According to LDA, tetragonal Al₄Cr in I4/m, No. 87 has a net magnetization of 0.06 Bohr magnetons per atom.